DFT results

r²SCAN+rVV10 run on Hf2Si2O5N2 in the amorphous state, reaction Si-N + H2 → Si-H + H-N of one molecule with one Si-N bond, at one 1.71 Å bond picked for a low transition state, with the attacked Si bonded to 2 O and 2 N, and the leaving N to 1 Si and 3 Hf at angles of 84°, 123° and 134° to the bond, with the molecule beside it, before it reacts (remark: a learned potential made the glass) finished: separation between the Si under attack and the departing N = 1.71 angstrom, separation between the Si under attack and the incoming molecule's attacking H = 3.26 angstrom, distance of the transferred hydrogen from the incoming molecule's attacking hydrogen = 0.76 angstrom, distance between the leaving N and the transferred H = 2.76 angstrom